- MgScGa in P-62m: MACE-MPA-0 (machine-learned potential) cell volume per atom 20.2 Å³/atom